According to PBEsol on HSE06 geometries, a missing Al atom next to a Mg substitutional on Al (v_Al–Mg_Al) in wurtzite aluminum nitride (charge 0, spin 1, about Cs symmetry, nucleus: N with 3 Al at 1.89 to 1.90 Å, with the most spin) (remark: the ground state is unsure; may be spin-contaminated) has an isotropic ¹⁴N hyperfine coupling a of 9.90 MHz, an axial ¹⁴N hyperfine coupling b (A∥ = a + 2b) of 16.2 MHz, a quadrupole coupling eQVzz/h of ¹⁴N of 4.88 MHz and a net spin on the atom (in its Voronoi cell) of 0.737 electrons.